Computed values

Within ωB97X-D3(BJ), the bimolecular gas-phase exchange Ga(CH3)F2 + Al(CH3)3 → Ga(CH3)2F + Al(CH3)2F is found to have a Ga-C distance (new bond, first product) of 1.95 angstrom, a MBO of the newly formed Ga–C bond in product 1 of 1.07, a partial atomic charge (Hirshfeld) on Ga in product 1 of 0.59 e, a d(Al–F) of the new bond in the second product of 1.67 angstrom, a Mayer bond order of the new Al-F bond in the second product of 1.06 and a Hirshfeld partial charge q(Al) in the second product of 0.65 e.
the transition state of the gas-phase ligand exchange GaH(CH3)2 + SiH4 → GaH2(CH3) + SiH3CH3 (singlet path) was studied in ωB97X-D3(BJ), where its length of the breaking Ga–C bond equals 2.14 angstrom, its Mayer bond order of the scissile gallium–carbon bond equals 0.55, its length of the breaking Si–H bond equals 1.70 angstrom, its Mayer bond order of the scissile silicon–hydrogen bond equals 0.44, its forming Ga–H bond length equals 1.67 angstrom and its Mayer bond index for the forming Ga-H bond equals 0.45.
Within ωB97X-D3(BJ), the protonolysis reaction Ga(CH3)2F(g) + HF(g) → Ga(CH3)F2(g) + CH4(g) is found to have a bond length r(Ga–C) (reactant 1, reacting bond) of 1.95 angstrom, a Mayer bond order of the first reactant's reacting gallium–carbon bond of 1.07, a Hirshfeld charge of Ga in the first reactant of 0.59 e, a length of the hydrogen–fluorine bond that reacts in the second reactant of 0.93 angstrom and a Mayer bond order in reactant 2 of the H–F bond involved in the reaction of 0.97.
Within ωB97X-D3(BJ), the post-reaction complex of the ligand exchange GaH2(CH3) + AlH3 → GaH3 + AlH2(CH3) in the gas phase (spin-zero state) is found to have a Ga-C internuclear distance for the bond broken in going from reactants to products of 3.86 angstrom, a Ga-C Mayer bond order (bond broken by the reaction) of 0.00, an Al-H internuclear distance for the bond broken in going from reactants to products of 3.51 angstrom, an Al-H Mayer bond order (bond broken by the reaction) of 0.00, a r_Ga–H (bond formed during the reaction) of 1.55 angstrom and a MBO of the Ga–H bond that forms in the reaction of 0.96.